Computed values

compound	theory	remark	result
Se-on-W substitutional defect in suspended monolayer 2H-WSe₂ subjected to 4% equibiaxial tension	rev-vdW-DF2	-	preferred charge state when the Fermi level lies at the middle of the band gap 0.00 e
Ti substitutional at the Mo site of freestanding single-layer 2H-MoS₂	dielectric-dependent range-separated hybrid r2SCAN	-	preferred charge state when the Fermi level lies at the middle of the band gap -1 e; highest thermodynamically stable charge state 1 e; lower end of the range of stable charges -2 e
Li adatom on a freestanding 2H-MoSe₂ monolayer	dielectric-dependent range-separated hybrid r2SCAN	a charge is only barely stable	preferred charge state when the Fermi level lies at the middle of the band gap 1 e; highest thermodynamically stable charge state 1 e; lower end of the range of stable charges -1 e
1T-ZrSe₂ (monolayer, free-standing), defect: V_Se	rev-vdW-DF2	-	preferred charge state when the Fermi level lies at the middle of the band gap 1 e
NH occupying one S site in an unsupported 1T-phase HfS₂ monolayer	dielectric-dependent range-separated hybrid r2SCAN	-	preferred charge state when the Fermi level lies at the middle of the band gap 0.00 e; sole stable charge state 0.00 e
single Ti atom adsorbed on the S side of free-standing 2H Janus WSSe monolayer	rev-vdW-DF2	-	preferred charge state when the Fermi level lies at the middle of the band gap 0.00 e
(NH)_S in free-standing monolayer 2H-WS₂	r2SCAN+rVV10	-	preferred charge state when the Fermi level lies at the middle of the band gap 0.00 e
an adatom of Na on free-standing monolayer 2H-MoTe2	HSE06 hybrid DFT	a charge is only barely stable	preferred charge state when the Fermi level lies at the middle of the band gap 1 e; highest thermodynamically stable charge state 1 e; lower end of the range of stable charges -1 e